DFT results

We ran DFT-r2SCAN on tetragonal HfNiRh<sub>2</sub> (space group P4/mmm) and found that its DOS within ~0.2 eV of E<sub>F</sub> is 0.953 states/eV per atom and its average band velocity magnitude at E<sub>F</sub> is 3.345 10⁵ m/s.